DFT results

Within SevenNet-l3i5+D3(BJ) (machine-learned potential), ScFBrI in R3m is found to have an elastic constant C44 of 3.46 GPa and a ν (Hill average) of 0.396.

Within HSE06+D3(BJ), InGaS2Se in Cmc21 is found to have a calculated energy band gap of 2.44 eV.

TiCoZn in Cmcm was studied in MACE-MPA-0 (machine-learned potential), where its volume per atom equals 13.6 Å^3/atom.

Ca2ScO3Cl in P4/nmm (on the lattice of Sr2ScO3Cl) was studied in M06, where its calculated energy band gap equals 6.00 eV.

Within SCAN+rVV10, NbCoGa2 in P4/mmm is found to have a density of states N(E) averaged over approximately EF ± 0.2 eV of 0.377 states/eV per atom, an average band velocity magnitude at EF of 5.171 10⁵ m/s, a spin polarisation near the Fermi level of -5.56 % and a largest atomic spin magnetic moment of 0.887 μ_B.

ZrIn2 in Fddd was studied in r²SCAN, where its volume per atom equals 23.0 Å^3/atom.

BiInSb2Te6 in R3m was studied in rVV10, where its enthalpy of formation equals -0.17 eV per atom.

Ag4SnSb in P4/mmm was studied in r²SCAN, where its lattice parameter along the a axis equals 3.783 Å, its lattice constant c equals 8.544 Å, its mass density equals 9.126 g/cm³, its mean nearest-neighbour distance equals 2.837 Å, its minimum first-shell distance around Sn equals 2.829 Å and its longest Sn–X distance (X = first-shell neighbor) equals 3.029 Å.

Within DD-r2SCANH+SOC, Mg2CdHgS2Se2 in Pmm2 (+3% biaxial strain in the (010) plane, other dimensions held) is found to have a calculated minimum direct energy gap of 2.378 eV.

Ti2Te in P63/mmc was studied in SCAN, where its enthalpy of formation equals -0.33 eV per atom.

Co2NbSi2 in I4/mmm was studied in LDA, where its enthalpy of formation equals -0.65 eV per atom.

Within SevenNet-l3i5 (machine-learned potential), YNi3Cu2 in P6/mmm is found to have a bulk modulus B0 of 134 GPa.

NaAg3ZrTe4 in P-43m was studied in r²SCAN, where its lattice parameter along the a axis equals 6.655 Å, its mass density equals 5.342 g/cm³ and its mean nearest-neighbour distance equals 2.810 Å.

Within OFR2, SrCuZn2In in Imm2 is found to have a density of states N(E) averaged over approximately EF ± 0.2 eV of 0.526 states/eV per atom.

Within GGA-PBEsol, CsRbMg3SiAs4 in P2 is found to have a bulk modulus B0 of 25 GPa.

NaTaN2 in R-3m was studied in GGA-PBEsol, where its calculated energy band gap equals 1.23 eV.